DFT (r2SCAN) run on tantalum disilicide (P6_222, #180), Ga_Si center finished: Bader charge on Ga = -0.16 e, Ga site moment, m(Ga) = 0 μ_B, trace of the relaxation volume tensor = 2.8 Å³, nearest Ga–Si separation = 2.57 Å, nearest Ga–Ta separation = 2.64 Å
r²SCAN+rVV10 run on a single Ti adatom on Cu(111) under 1.5% of biaxial compression finished: nearest-neighbor Cu distance at the lowest-energy site = 2.45 Å, adsorption height at the most stable site, measured from the clean surface's topmost atom = 1.93 Å, Bader charge at the most stable site = 0.98 e, adatom local spin magnetic moment, magnitude, by Hirshfeld analysis at the energetically most favorable site = 1.89 μ_B
hybrid DFT (HSE06) run on HfSiO4 (I41/amd), Si on Hf's site next to Y on Hf's site, charge -2, spin 1/2, about C1 symmetry, nucleus: O with 1 Si at 1.59 Å and 1 Hf at 2.08 Å, 2.72 Å from the atom with the most spin finished: ¹⁷O principal hyperfine coupling constant (smallest in magnitude) = -58.4 MHz, intermediate-magnitude principal value of the ¹⁷O hyperfine tensor = -58.4 MHz, largest-magnitude principal value of the ¹⁷O hyperfine tensor = -74.2 MHz, core spin-polarisation contribution to A_iso(¹⁷O) = 3.18 MHz
r²SCAN+rVV10 run on H-terminated Si0.5Ge0.5(100)-(2×1) with one H per dimer atom, etch step (*Ge)SiH3 + *Ge-H → *Ge + *Ge + SiH4(g) (SiH4 leaving, with a neighbour's H; once the site has reacted with 2 H2), initial coordination shell of the reacting Si: 3 H at 1.48, 1.48 and 1.49 Å plus 1 Ge at 2.39 Å, scissile bond 2.39 Å, supercell area 1.22 nm² (remark: may include the relief of strain in an etched pit; one random arrangement of the alloy) finished: zero-point vibrational energy correction to the reaction energy, products at infinite separation = -0.06 eV
r²SCAN (VASP) run on CdSe (P63mc), Sb on Se's site at the I2 stacking fault on (0001), charge -1 finished: Q_Bader(Sb), site nearest the fault plane = -0.5 e, minimum Sb–Cd separation for the site nearest the fault plane = 2.698 Å, off-center displacement of Sb at the site closest to the fault plane = 0.01 Å, antimony Bader net charge away from the fault (bulk-like site) = -0.5 e, shortest Sb–Cd bond length far from the fault = 2.700 Å, distance of the Sb atom from its ideal site in the bulk-like region far from the fault = 0.00 Å
transition-state theory on r²SCAN+rVV10 run on amorphous SiOₓ with x = 1.75 (modelled as Si40O70), reaction Si-O + H2 → Si-H + H-O of one molecule with one Si-O bond, at one 1.65 Å bond picked for a low transition state, with the attacked Si bonded to 2 O and 2 Si, and the leaving O to 2 Si at an angle of 146° to the bond (remark: not checked against measurements; the glass is a bond-switching model; no tunnelling or back reaction) finished: log10 of the pre-exponential factor in s⁻¹ at 900 °C, including the zero-point contribution = 9.6
HSE06 on r²SCAN geometries run on amorphous mixed oxide of indium, gallium and zinc in the atomic proportions 3:1:1, O atom (bonded to 3 In; 2.67 Å from the defect) at an O vacancy holding one H (charge -1; as H on metal; the missing O was bonded to 4 In; nearest metals In at 2.1 Å, In at 2.1 Å, In at 2.5 Å, In at 2.6 Å and In at 2.8 Å) (remark: such values missed their lab check; a learned potential made the glass; it may ionize in a larger cell; metals trap two of the electrons, and in HSE06 such forms are almost never as stable as charge +1) finished: ¹⁷O QCC (C_Q) = 4.84 MHz
PBEsol on HSE06 geometries run on gallium mononitride, B_Ga-Mn_Ga, charge 0, spin 2, about C1 symmetry, nucleus: Ga with 4 N at 1.93 to 1.99 Å, 3.12 Å from the atom with the most spin finished: ⁶⁹Ga quadrupole coupling constant = -7.10 MHz, integrated spin magnetization in the atom's Voronoi volume = 0.013 electrons
DFT (r2SCAN) run on diamond cubic Si (Fd-3m), Ga on Si's site next to Te on Si's site, in its lowest form at each charge finished: relaxation volume ΔV_rel of the 0 charge state = 14.3 Å³, slope of the defect formation energy versus biaxial strain in the (001) plane (tensile positive) for charge state 0 = -109 meV/%, minimum ∂E_form/∂ε over orientations, uniaxial tension along [110] with lateral relaxation, charge state 0 = -66 meV/%, highest slope of formation energy vs. tensile strain among defect orientations, uniaxial stress along [110], charge 0 = -37 meV/%
HSE06 on r²SCAN geometries run on amorphous mixed oxide of indium, gallium and zinc in the atomic proportions 2:1:3, O atom (bonded to 1 In, 1 Ga and 1 Zn; 3.30 Å from the defect) at interstitial H (charge -1; as a hydroxyl; nearest metals Zn at 2.5 Å, Zn at 2.6 Å, Zn at 2.6 Å, Ga at 2.7 Å and In at 2.7 Å) (remark: such values missed their lab check; a learned potential made the glass; it may ionize in a larger cell; metals trap two of the electrons, and in HSE06 such forms are almost never as stable as charge +1) finished: ¹⁷O QCC (C_Q) = 4.98 MHz
DFT (r2SCAN) run on amorphous In-Ga-Zn oxide (In:Ga:Zn = 2:3:1), O atom (bonded to 1 In and 2 Ga at 1.82 to 2.17 Å), defect-free, quenched sample 8 (remark: such values missed their lab check; a learned potential made the glass) finished: ¹⁷O QCC (C_Q) = 4.73 MHz, quadrupolar asymmetry parameter ηQ = 0.57
r²SCAN+rVV10 run on hydroxylated α-Al2O3(0001) (15.3 bridging OH/nm²), gain peak (mostly the bend of CH bonded to two C and Ru) in the infrared difference spectrum (after less before, reacting groups only, field normal to the surface, 20 cm-1 line width) of the step Ru(chd)(CO)3 → Ru(chd)(CO)2* + CO (chd = 1,3-cyclohexadiene), simulation cell of 1.4 nm² (remark: such values missed their lab check in r2SCAN+rVV10; the product may have lower forms) finished: vibrational frequency in the harmonic approximation = 1419 cm⁻¹
DFT (r2SCAN) run on amorphous In-Ga-Zn oxide (In:Ga:Zn = 1:1:4), O atom (bonded to 1 In, 1 Ga and 2 Zn; to 1 In, 1 Ga and 1 Zn without the defect; 2.86 Å from the defect) at interstitial H (charge -1; as H on metal; nearest metals In at 1.8 Å, In at 2.1 Å, Zn at 2.2 Å, Zn at 2.4 Å and Zn at 3.2 Å) (remark: such values missed their lab check; a learned potential made the glass; usually not the lowest form at this charge; the sign means little, as η is near 1) finished: ¹⁷O QCC (C_Q) = -3.36 MHz, quadrupolar asymmetry parameter ηQ = 0.95
PBEsol on rescaled r²SCAN geometries run on TiSi2 (Fddd), free-standing 0.62 nm thick (010) film, with a the shortest axis and c the longest, 9 atomic layers, both faces Si-terminated and cut 0.72 Å above the next Ti layer, with 4.9 O atoms/nm² adsorbed in an ordered layer on the top face, 300 K, current along [100] (remark: not checked against measurements; very sensitive to the Fermi level) finished: ballistic electrical conductance per unit width with a rigid -0.2 eV shift of the Fermi level = 2.45 G₀/nm, ballistic electrical conductance per unit width with a rigid -0.1 eV shift of the Fermi level = 1.77 G₀/nm, ballistic electrical conductance per unit width with a rigid +0.1 eV shift of the Fermi level = 3.05 G₀/nm, ballistic electrical conductance per unit width with a rigid +0.2 eV shift of the Fermi level = 3.22 G₀/nm
rev-vdW-DF2 run on bare Ru(0001) surface, band of the skeletal bend at N bonded to two C and two Ru (mixed with the rock of CH3 bonded to N; skeletal bend at N bonded to two C, Ru and Ti; the higher in wavenumber of 2 such; 2 modes per cell) at the reacting site after the step Ti(NMe2)4 → Ti(NMe2)3* + NMe2*, simulation cell of 1.0 nm² (remark: such values missed their lab check in r2SCAN+rVV10; the product may have lower forms) finished: harmonic vibrational frequency (intensity-weighted average) = 510 cm⁻¹
optB88-vdW//rev-vdW-DF2 run on Al(CH3)2* + RhCl(CO)2* → Al(CH3)2Cl* + Rh(CO)2* on Rh(100) (remark: this method puts whole depositions too far uphill) finished: energy change of the surface reaction, each species adsorbed on its own = -0.29 eV
harmonic transition-state theory on RPBE//rev-vdW-DF2 run on reaction Co(acac)2* → Co(CH3C(O)CHC(CH2)O)(acac)* + H* on Co/Si-terminated CoSi(100) precovered with 1.9 acac per nm², 1.56 nm² cell, acac: acetylacetonate (remark: may be too fast, as any rise to the separated fragments isn't counted; the reactant is unbound in this method, so this means little) finished: log₁₀ of the forward rate constant kf (s⁻¹) at 200 °C = -13.1, log₁₀ of the forward rate constant kf (s⁻¹) at 300 °C = -8.8, log₁₀ of the forward rate constant kf (s⁻¹) at 400 °C = -5.7
rev-vdW-DF2 run on α-cristobalite SiO2(101) with 4.9 single silanols per nm², band of the antisymmetric C-H stretch of CH3 bonded to Si (6 modes per cell) at the reacting site before the step O-SiMe3* + SiH2Cl2 → O-SiH2Cl* + SiMe3Cl (earlier: SiMe3(NMe2) binds at O-H and loses NMe2 as HNMe2), 1.6 nm² cell (remark: not checked against measurements) finished: out-of-plane IR intensity per cell = 14 km/mol
G0W0@ωB97X-D3(BJ)//ωB97X-D3(BJ) run on gaseous SnEt3Cl, name: chlorotriethyltin (remark: not checked against measurements) finished: BE of occupied level 8 (levels counted from the highest, degeneracies grouped) = 15.9 eV, BE of occupied level 9 (levels counted from the highest, degeneracies grouped) = 20.3 eV, BE of occupied level 10 (levels counted from the highest, degeneracies grouped) = 23.9 eV, BE of occupied level 11 (levels counted from the highest, degeneracies grouped) = 24.0 eV, BE of occupied level 12 (levels counted from the highest, degeneracies grouped) = 24.1 eV
transition-state theory with Eckart tunneling on ωB97M-V//ωB97X-D3(BJ) run on vapor-phase conversion of Mo(C2H5)Cl3 and Zn(C2H5)2 into Mo(C2H5)2Cl2 and Zn(C2H5)Cl by exchange of ligands (remark: not checked against measurements; overstated, as the saddle lies below the reactants) finished: log10(k∞/cm³ molecule⁻¹ s⁻¹) at 100 °C = -16.8, log10(k∞/cm³ molecule⁻¹ s⁻¹) at 200 °C = -16.8, log10(k∞/cm³ molecule⁻¹ s⁻¹) at 300 °C = -16.7, log10(k∞/cm³ molecule⁻¹ s⁻¹) at 400 °C = -16.7
HSE06 ΔSCF on r²SCAN+rVV10 geometries run on bare GaAs(110), O atom (bonded to Ru) of intact adsorbed RuO4, coverage 0.74 per nm² (remark: its lab check passed, but had no case like this; partly dissociated, with a bond stretched by over 18%; a bond of the surface opens; less sure, as electrons probably drifted into a level that the hole pulls down) finished: O 1s core ionization energy (relative to the vacuum level of the surface with no adsorbate, calibrated using one experimental peak) = 535.54 eV
ωB97M-V//ωB97X-D3(BJ) run on gas-phase dissociation Ge(NH2)(dmamp)⁻ (rearranged) → Ge(dmamp)⁻ (rearranged) + NH2, dmamp: 1-dimethylamino-2-methyl-2-propoxo (remark: not checked against measurements; the ion is at best metastable; a dipole-bound anion wouldn't show in this basis) finished: dissociation energy at 0 K = 3.04 eV
DD-PBE0 on HSE06 geometries run on indium monophosphide, S_P-V_P, charge +1, spin 1/2, about C1 symmetry, nucleus: In with 3 P at 2.56 to 2.62 Å and 1 In at 3.23 Å, 4.08 Å from the atom with the most spin (remark: this charge is never the stable one; the isotropic part lacks core polarization) finished: indium-115 isotropic HFC constant = 950 MHz, b(¹¹⁵In) (A∥ = a + 2b) = 35.8 MHz
PBEsol on r²SCAN+rVV10 geometries run on short-circuited metal-insulator-metal stack (metal: V(110), insulator: wurtzite GaN(0001)), 8 cation planes, bcc V electrodes strained to the film, single domain (remark: the same calculation in HSE06 missed its lab check; an interface reacted; a band edge is near the Fermi level in r2SCAN+rVV10, so carriers may spill into the film; in GaN, electron barriers came out too high and hole barriers too low) finished: EC − EF at the interface that the polarisation points away from = -0.15 eV, φBn at the interface where P points from the film into the electrode = 0.90 eV, Φp (P pointing away from the interface) = 2.03 eV, Schottky barrier for holes ΦBp (P toward the contact) = 0.98 eV